rock-salt AmP(110) surface, 11.9 Å thick film by PBEsol+SOC → surface energy 1.48 J/m2
ZnO(100) surface (No. 62), 8.5 Å thick film by r2SCAN → surface energy 0.85 J/m2
Y5Ru4Ni(110) surface (No. 123), 9.5 Å thick film by HSE06 (remark: doubtful: it includes the strain energy of another functional's geometry) → surface energy 1.68 J/m2
Pb2CGe(11-20) surface (No. 160), 4.0 Å thick film by r2SCAN → surface energy 0.46 J/m2
PuRu(110) surface (No. 221), 7.0 Å thick film by LDA (remark: doubtful) → surface energy 1.44 J/m2
U2Co2In(100) surface (No. 127), 3.7 Å thick film by HSE06 (remark: doubtful: it includes the strain energy of another functional's geometry) → surface energy 1.72 J/m2
NaIBr2(11-20) surface (No. 194), 11.5 Å thick film by PBEsol → surface energy 0.10 J/m2
SrAuZn3(100) surface (No. 107), 8.5 Å thick film by HSE06 (remark: doubtful: it includes the strain energy of another functional's geometry) → surface energy 0.79 J/m2
AuSnBi(110) surface (No. 216), 7.2 Å thick film by r2SCAN → surface energy 0.38 J/m2
CaAs2(001) surface (No. 62), 10.4 Å thick film by mBEEF (remark: doubtful: it includes the strain energy of another functional's geometry) → surface energy 0.66 J/m2
LaPdPb (P-62m), (10-10) surface, 6.7 Å film by HSE06 (remark: doubtful: it includes the strain energy of another functional's geometry) → surface energy 1.05 J/m2
Fe3Al2Ge(10-10) surface (No. 194), 8.4 Å thick film by r2SCAN → surface energy 1.78 J/m2
Cr2AlC(11-20) surface (No. 166), 5.6 Å thick film by HSE06 (remark: doubtful: it includes the strain energy of another functional's geometry) → surface energy 1.57 J/m2
Rh2O3 (Pbcn), (100) surface, 7.2 Å film by PBEsol → surface energy 1.52 J/m2
FeCo3Ni8(10-10) surface (No. 162), 7.4 Å thick film by HSE06 (remark: doubtful: it includes the strain energy of another functional's geometry) → surface energy 1.73 J/m2
BaSrPt(11-20) surface (No. 156), 6.6 Å thick film by rev-vdW-DF2 (remark: doubtful: it includes the strain energy of another functional's geometry) → surface energy 0.62 J/m2